Computed values

At the rev-vdW-DF2 level, the reaction cyclo[CCCHCHCH]* → CCHCHCHC* on Ru/Si-terminated CsCl-type RuSi(110) shows a d(C–C) at the saddle point for the bond being cleaved of 1.87 Å, a transition-state imaginary-mode wavenumber with immobile slab atoms, sign dropped of 239 1/cm, a Bader charge on the adsorbate in the transition state (net) of -1.35 e and a ZPE correction to Ea,fwd of -0.07 eV.

At the PBE0-D3(BJ)//ωB97X-D3(BJ) level, electron-impact ion-pair formation from gas-phase BCl(OH) yielding BCl⁺ and OH⁻ (remark: not checked against measurements) shows a thermodynamic threshold (T = 0 K) of 12.96 eV.

At the transition-state theory on rev-vdW-DF2//r²SCAN+rVV10 level, isopropoxodimethylaluminium adsorbed on amorphous SiO2 with 4.1 OH/nm² (in-plane cell area 1.45 nm²) (remark: not checked against measurements; one patch of a glass that a learned potential made; the reference surface relaxed to a lower form; the slab has a lower form) shows an Arrhenius parameter Ea of molecular desorption at 250 °C of 1.56 eV, a log10[k_des,mol (s⁻¹)] at 150 °C of 2.0, a log10[k_des,mol (s⁻¹)] at 250 °C of 5.5, a log10[k_des,mol (s⁻¹)] at 350 °C of 7.9 and a log10[k_des,mol (s⁻¹)] at 450 °C of 9.6.

At the r2SCAN meta-GGA level, oxygen-site fluorine paired with an oxygen-on-nitrogen antisite defect in sinoite (disilicon dinitride oxide) (charge state -2) (remark: such values missed their lab check) shows an initial-state ΔEB(N 1s), defective minus perfect crystal, for a single atom 3.3 Å from the defect centre (lower signed value of 2 site types there) of -1.26 eV, an initial-state N 1s core-level binding energy shift relative to the pristine crystal for an atom 3.3 Å from the defect center (higher value of 2 inequivalent site types at that distance) of -1.20 eV, an initial-state O 1s BE shift vs. pristine bulk (one atom, 3.4 Å from defect center) of -1.46 eV and an initial-state N 1s BE shift vs. pristine bulk (one atom, 3.6 Å from defect center) of -1.72 eV.

At the ωB97M-V//ωB97X-D3(BJ) level, the gas-phase reaction HfCpCl3 + SiH3OSiOSiH3 → Hf(SiCl(OSiH3)2)CpCl2 (second reactant: a molecular model of a twofold Si, which is a silylene; surface modeled: silica) (remark: another of the model's groups binds in the highest saddle, which may lie too low) shows an Eckart transmission coefficient for the highest-energy transition state at 100 °C of 1, an Eckart transmission coefficient for the highest-energy transition state at 200 °C of 1, an Eckart transmission coefficient for the highest-energy transition state at 300 °C of 1 and an Eckart transmission coefficient for the highest-energy transition state at 400 °C of 1.

According to r²SCAN + Landauer transport, N at the Σ9 (114)[1-10] symmetric tilt grain boundary in bcc Mo (interstitial, 1.19 solute atoms per nm²) (remark: this method missed its lab check on pure metals' clean boundaries) has an increase in resistance-area product over the clean boundary of 0.003 fΩ m², a specific resistance (resistance × area) of 0.894 fΩ m², a mean reflection coefficient for electrons of 52.4 % and a Landauer conductance divided by cross-sectional area of 0.5857 ×10¹⁵ S/m².

At the r²SCAN with half a core hole level, an O atom (neighbours Zn at 1.94 Å (which has 4 O), In at 2.07 Å (6 O), In at 2.10 Å (6 O)) in a-InGaZnO4 cooled at a rate of 3 × 10¹² K/s (no defects, quench #3, broadening = 1 eV, energy calibrated to expt. ZnO peak) (remark: not checked against measurements; a learned potential made the glass) shows an absolute height of the 1st of 5 peaks in the oxygen K-edge absorption spectrum of 0.87 Mb, an O K-edge absorption cross section at the 2nd of 5 peaks of 0.94 Mb, an O K-edge XAS peak height (absolute cross section, 3rd of 5 peaks) of 0.96 Mb, a cross section at the 4th of 5 maxima in the O K-edge XANES of 0.42 Mb and a cross section at the 5th of 5 maxima in the O K-edge XANES of 0.43 Mb.

According to ωB97X-D3(BJ), the formation of RhH(OH)Cl(CO)2 from RhCl(CO)2 and H2O by gas-phase oxidative addition has a Hirshfeld atomic charge on rhodium in reactant 1 of 0.27 e, an O–H interatomic distance for the bond undergoing reaction in the second reactant of 0.96 Å, a Mayer bond order of the reacting O-H bond in the second reactant of 1.00 and a net atomic charge of O in the second reactant from Hirshfeld analysis of -0.33 e.

At the r²SCAN+rVV10 level, EtSH adsorbed on bare CoSi2(111), ending in a Si-Co-Si trilayer (molecular adsorbate, areal density 0.91 nm⁻²) (remark: not checked against measurements) shows an energy of adsorption, negative when adsorption is favorable of -1.19 eV.

At the HSE06-D3(BJ)//r²SCAN+rVV10 level, the ligand transfer F* + Sn(acac)2 → acac* + SnF(acac), which hands acac to a top Hf atom (originally bonded to 5 F and 3 O) on fluorinated monoclinic HfO2(-111), with 18.3 F per nm² (1.31 nm² cell) (remark: not checked against measurements; the starting site has a lower form; the surface is metastable, as it has a lower form) shows an adsorption energy before reaction (negative if bound) of -1.03 eV, a ΔE (separated reactants → separated products) of -0.81 eV, an energy of reaction from the isolated reactants to the adsorbed products, without desorption of -2.29 eV and a desorption energy of the product molecule of 1.47 eV.

According to r2SCAN meta-GGA, Ru(hcp)(0001) / a-RuO2, about 7 Å, melt-quenched / Ru(hcp)(0001) (most stable of 3 small samples, stacking sequence given bottom to top, close-packed rows aligned) (remark: a learned potential made the glass; the film has reacted with the leads) has an average net charge of the interlayer's ruthenium atoms from Bader partitioning of 1.25 e and an average net charge of the interlayer's oxygen atoms from Bader partitioning of -0.95 e.

At the r²SCAN-D4//ωB97X-D3(BJ) level, the ionizing electron–TeBr(NH2) collision in the gas phase that yields the TeBr cation, a neutral NH2 fragment and 2 free electrons (remark: not checked against measurements) shows a thermodynamic threshold (T = 0 K) of 10.76 eV.

According to PBEsol on HSE06 geometries, silicon-site zinc in β-trisilicon tetranitride (No. 176) (charge -1, spin 1/2, about Cs symmetry, nucleus: Zn with 4 N at 1.91 to 1.99 Å, part of the defect, 1.99 Å from the atom with the most spin) (remark: the isotropic part lacks core polarization) has a ⁶⁷Zn isotropic hyperfine interaction A_iso of -10.2 MHz and a b(⁶⁷Zn) (hyperfine convention A∥ = a + 2b) of -2.72 MHz.

According to DFT (PBEsol), the band of the Si-H stretch of SiH bonded to three Si (one mode per cell) at the reacting site after the step Si2H5* → SiH* + SiH4(g) (at two bonded surface atoms (Si-Si2H5 and Si-H)) on otherwise H-covered Si(110) (1.3 nm² cell) (remark: not checked against measurements; the product may have lower forms) has an IIR per cell (E ⊥ surface) of 3.5 km/mol.

At the r²SCAN on r²SCAN+rVV10 geometries level, the reaction Si-Si + H2O → Si-OH + H-Si of one molecule with one Si-Si bond in amorphous Si40C44H60 (SiC:H, [H] = 42 at.%) (single representative site, bond length 2.4 Å, nearest neighbors 1 H, 1 C and 2 Si for the attacked Si and 3 C and 1 Si for the leaving Si, whose other bonds lie at 89°, 111° and 119° to the breaking bond) (remark: not checked against measurements; the glass is a bond-switching model) shows an E(pre-reaction complex) − E(empty glass) − E(free molecule) of -0.29 eV.

According to PBEsol on r²SCAN geometries, Al on N's site (in the electrode's outer plane that the polarization points towards; nearest its centre are Al at 0.0 Å, O at 1.9 Å and N at 1.9 Å) in a stack of orthorhombic Hf0.5Zr0.5O2 between TiN(111) electrodes with 5.6 more O per nm² (remark: atoms' shifts narrowly missed their lab check; one small model of the interface; the oxide has a head-to-head domain wall; includes a wider rearrangement of the stack; atoms move off their sites) has an initial-state Ti 2p binding-energy shift caused by the defect (mean over 2 atoms 3.1 Å from the defect's centre, the 2nd highest in value of 3 sorts there) of -0.03 eV, a defect-induced Ti 2p core-level binding energy shift (initial-state approximation, single atom at 3.1 Å from the defect centre, highest-valued of 3 groups there) of 0.08 eV and a defect-induced initial-state Hf 4f core-level shift for one atom 3.3 Å from the defect center of -0.25 eV.

At the optB88-vdW//rev-vdW-DF2 level, the Rh(CH2CHCH2)(CO)* → Rh(CO)* + CH2CHCH2* step on Si-terminated RhSi(011), MnP prototype, with b < a < c (remark: the same calculation in rev-vdW-DF2 missed its lab check; only an estimate, as no saddle converged) shows an activation energy from the adsorbed reactant of 0.44 eV.

At the DD-RSH-CAM level, copper in an interstitial position in hexagonal lanthanum sesquioxide shows a distance between Cu and its nearest neighbor O in the +3 charge state of 1.82 Å, a distance between Cu and its nearest neighbor O in the +2 charge state of 1.92 Å, a distance between Cu and its nearest neighbor O in the +1 charge state of 2.22 Å and a distance between Cu and its nearest neighbor O in the -1 charge state of 2.53 Å.

At the transition-state theory on r²SCAN+rVV10 level, the reaction O-H* + MoCl5 → O-MoCl4* + HCl at a full inhibitor layer of (dimethylamino)trimethylsilane (bound by SiMe3(NMe2) + H* → SiC3H9* + C2H7N; 2.7 per nm²), less one molecule per cell, on OH-terminated a-WO3 (4.1 OH/nm²) as a model for tungsten native oxide (cell footprint 1.46 nm², gas pressure set to 10 Pa) (remark: not checked against measurements; a product has no bond to the surface, and might desorb; a surface atom is drawn up, over an unknown barrier; may be too low, as electrons probably enter the slab's coarsely sampled conduction band; one patch of a glass that a learned potential made; with estimated vibrations) shows an Arrhenius activation energy for desorption of the gaseous product at 400 °C of 0.29 eV, a lg(A/s⁻¹), desorption of the gaseous product, T = 400 °C of 14.7 and a log10 of the desorption rate constant of the gaseous product in s⁻¹ at 400 °C of 12.5.

According to HSE06 on r²SCAN geometries, an O atom (bonded to 1 Ga and 2 Zn; 3.58 Å from the defect) at interstitial H (charge -1; as a hydroxyl; nearest metals Ga at 2.4 Å, Zn at 2.5 Å, Zn at 2.5 Å, Zn at 2.6 Å and Zn at 3.0 Å) in amorphous GaZnO_x (Ga/Zn = 1/5) (remark: such values missed their lab check; a learned potential made the glass; it may ionize in a larger cell; metals trap two of the electrons, and in HSE06 such forms are almost never as stable as charge +1; includes a lasting rearrangement of the glass) has a C_Q (e²qQ/h) of ¹⁷O of 5.37 MHz.

At the r2SCAN meta-GGA level, oxygen-site sulfur paired with hydrogen in an interstitial position in beta-gallium sesquioxide (O site (3 × Ga, 1.84–1.94 Å), q = +1) (remark: such values missed their lab check) shows an initial-state O 1s BE shift vs. pristine bulk (one atom, 3.5 Å from defect center) of 0.19 eV and an initial-state O 1s BE shift vs. pristine bulk (one atom, 3.8 Å from defect center) of 0.50 eV.

According to ωB97M-V/SMD//B3LYP-D4, the aqueous cleavage of the Si-N bond of Si(NH2)2(OH)-NH2 (a cluster model of silicon nitride) by OH⁻ (3 further explicit waters, etchant at 1 mol/L, associative path) (remark: this method missed its lab check; the change with temperature is unreliable; ωB97M-V's Si-N barriers are far below those from measured etch rates) has an effective activation Gibbs energy at 80 °C (maximum rise above the lowest preceding minimum, reactants included) of 75.6 kJ/mol and a log₁₀(k_TST/s⁻¹) per bond (80 °C, [etchant] = 1 M) of 1.7.

At the DFT-LDA level, t-phase Hf0.5Zr0.5O2 (space group P42/nmc) with 12.5 cation% Ce (lattice-matched to the polar phase's (001) plane under 0% biaxial strain, own minimum-energy orientation, cation disorder from a single Hf14Zr14Ce4O64 SQS) (remark: not checked against measurements) shows a mean optical dielectric constant of 5.72.

According to rev-vdW-DF2, Ru_Mo in free-standing monolayer 2H-MoSe2 has a charge state with the lowest formation energy at midgap EF of 0.00 e.